DFT results

Task: estimate the r²SCAN+rVV10 result for the reaction O-H* + Hf(NMe2)4 → O-Hf(NMe2)3* + HNMe2 (first ligand exchange) on GaN(0001), with OH on three in four of the top Ga atoms and H2O on the rest (1.05 nm² cell) (remark: this method missed its lab check on barriers; a barrierless path may exist; a lower path may exist; other bonds change too; the polar slab has an unscreened field).
Answer: reverse activation barrier measured from the adsorbed final state 1.59 eV

Q: What does r²SCAN+rVV10 give for the reaction RuCp2 → Ru(C5H5)* + C5H5* (RuCp2 = bis(cyclopentadienyl)ruthenium) on amorphous TiO2 film surface with an areal OH density of 4.1/nm² (1.46 nm² supercell) (remark: not checked against measurements; one patch of a glass that a learned potential made; the product is barely a minimum)?
A: The energy of the adsorbed products relative to the separated reactants is 1.20 eV.

Task: estimate the transition-state theory on r²SCAN+rVV10 (no better than guessing on published processes) result for the initial uptake of tricarbonyl(trimethylenemethane)ruthenium after the inhibitor bis(dimethylamino)dimethylsilane (100 Pa; a layer with a one-molecule gap in each cell wherever it stays) on bare Ru(0001) vs. monoclinic ZrO2(-111) hydroxylated to 4.5 nm⁻² bridging OH (precursor partial pressure 10 Pa) (remark: this method missed its lab check on sticking probabilities; first steps on ideal surfaces, not a film's selectivity; the limits are for a further step that takes 1 s or no time; this approach missed its lab check on selectivity; uptake on Ru(0001) may be too high; uptake on ZrO2 is rough).
Answer: lower estimate of log10 of the relative uptake rate, Ru(0001) vs. ZrO2, at T = 150 °C 8.5, lower estimate of log10 of the relative uptake rate, Ru(0001) vs. ZrO2, at T = 250 °C 7.7, log10(uptake rate on Ru(0001) / uptake rate on ZrO2) at 150 °C, upper limit 11.9 and log10(uptake rate on Ru(0001) / uptake rate on ZrO2) at 250 °C, upper limit 10.5

Q: What does RPBE on r²SCAN geometries give for Ti migration by the vacancy mechanism in NiSi [Pnma] (on Ni's site, paired with a vacancy of Ni, axes b < a < c) (remark: not checked against measurements; an upper bound; activation energies built on it missed their lab check)?
A: The migration energy along [010] is 1.92 eV, the upper bound on the migration barrier for three-dimensional diffusion is 2.39 eV and the E_saddle,max (solute hops) − E_min (solute–vacancy pair) is 0.85 eV.

Q: What does rev-vdW-DF2 give for S in place of one Si atom in the top plane of the Si-terminated MnP-type RhSi(011) surface (indices refer to a cell with b < a < c)?
A: The S height above the topmost atoms of the clean surface is 0.31 Å, the off-centre displacement of the sulfur atom is 0.31 Å, the r(S–nearest Rh) is 2.45 Å, the r(S–nearest Si) is 2.64 Å, the q_Bader(S) is -0.44 e and the maximum host-atom displacement Δr_max is 0.07 Å.

Task: estimate the DFT (r2SCAN) result for polar orthorhombic (Pca21) ZrO2 with Ni on 3.12% of the cation sites and compensating vacancies on 1.56% of the O sites (stress-free, one quasi-random Zr31NiO63 cell, single domain, axis 1 the long one and 3 along the polarization as counted from fluorite) (remark: not checked against measurements).
Answer: elastic tensor component C44 80 GPa, elastic tensor component C55 76 GPa and elastic tensor component C66 109 GPa

Task: estimate the r²SCAN+rVV10 result for the reaction H* + H* → H2(g) (recombinative desorption) at the two atoms of one dimer (In-H and P-H) on otherwise bare InP(001)-(2×4) with surface heterodimers (2.77 nm² surface cell).
Answer: transition-state interatomic distance of the H–H bond made in the reaction 1.13 Å, TS bond length of the In–H bond that is cleaved 1.92 Å, TS bond length of the P–H bond that is cleaved 1.68 Å and lower bound on the imaginary frequency of the transition state 1225 1/cm

Q: What does optB88-vdW//rev-vdW-DF2 give for surface decomposition of Mo(CH2CHCH2)* to Mo* + CH2CHCH2* over Mo(110) (remark: the same calculation in rev-vdW-DF2 missed its lab check)?
A: The energy barrier for the surface reaction from the adsorbed initial state is 0.51 eV.

Q: What does r²SCAN+rVV10 give for a surface O atom (bonded to 2 Zr, and to Hf of the adsorbate; 0.3 Å below the adsorbate-free surface's top heavy atom) beside the adsorbed product of the step O-H* + O-Hf(C5H5)(NMe2)2* → (O)2Hf(C5H5)(NMe2)* + HNMe2 (earlier: HfCp(NMe2)3 binds at O-H and loses NMe2 as HNMe2) on hydroxylated m-ZrO2(-111) slab with 4.5 bridge-bonded OH per nm² of surface (at a coverage of 0.75/nm²) (remark: the product may have lower forms)?
A: The shortest O–Zr bond is 2.11 Å, the longest O–Zr bond length is 2.30 Å and the O–Hf bond length to the adsorbate is 1.96 Å.

Q: What does B2GP-PLYP-D3(BJ)//ωB97X-D3(BJ) give for the gas-phase dissociative ionization e⁻ + NbCl5(PH3) → NbCl4(PH3)⁺ + Cl + 2 e⁻ (remark: not checked against measurements)?
A: The thermochemical threshold E_th(0 K) is 10.32 eV.

Q: What does DFT-PBEsol give for randomly distributed substitutional Al on Ti sites in TiAl [P4/mmm, tetragonal] (Ti-site fraction 24%, overall site fraction 11.8/100)?
A: The mass density is 3.68 g/cm^3 and the (V − V_perfect)/V_perfect at equal number of lattice sites (uncertainty ≥ 0.5 pp) is -0.1 %.

Task: estimate the r²SCAN+rVV10 result for tetragonal (P42/nmc) Hf0.25Zr0.75O2 with Ca on 3.12% of the cation sites and compensating vacancies on 1.56% of the O sites (stress-free, one quasi-random Zr24Hf7CaO63 cell).
Answer: ρ 6.951 g/cm^3 and effective polar phonon wavenumber 200 1/cm

Task: estimate the HSE06 on r²SCAN geometries result for a Zn atom (neighbours O at 1.93, 1.98 and 2.01 Å; H at 1.68 Å; nearest metal In at 2.98 Å; 1.68 Å from the defect) at interstitial H (charge -1; as H on metal; nearest metals Zn at 1.7 Å, In at 1.9 Å, Ga at 2.4 Å, Zn at 3.2 Å and In at 3.3 Å) in amorphous indium gallium zinc oxide with an atomic ratio of In:Ga:Zn = 3:1:2 (remark: such values missed their lab check; a learned potential made the glass; usually not the lowest form at this charge; the sign means little, as η is near 1).
Answer: ⁶⁷Zn NMR quadrupolar coupling parameter C_Q -15.4 MHz and asymmetry η_Q of the quadrupole coupling tensor 0.89

Q: What does ωB97M-V//ωB97X-D3(BJ) give for the gas-phase dissociation Ta(OEt)2⁻ → Ta(OEt)⁻ + OEt (remark: not checked against measurements; a ground state's spin is unsure; a structure keeps a stray imaginary mode)?
A: The reaction energy for dissociation at 0 K is 5.39 eV.

Q: What does r²SCAN+rVV10 give for an MFM capacitor of tetragonal (P4mm) BaTiO3 (001) with its TiN(001) top and bottom electrodes shorted (17 cation planes thick, ending in TiO2, rock-salt TiN strained to fit the film, abrupt single-domain model) (remark: not checked against measurements)?
A: The minimum in-plane principal strain applied to the electrode to match the film (positive for tension) is -6.1 % and the electrode ε_1 (higher principal value, matched to film, tensile +) is -6.1 %.

Task: estimate the rev-vdW-DF2 result for *CH3CO → *CH2CO + *H on Ir(111) predosed with zinc to 15.5 atoms nm⁻² (surface cell area 1.03 nm²).
Answer: breaking C-H bond distance at the TS 1.80 Å, magnitude of the imaginary frequency at the transition state in the rigid-slab approximation 688 1/cm, transition-state net Bader charge of the adsorbate -0.89 e and zero-point energy correction to the forward activation energy -0.20 eV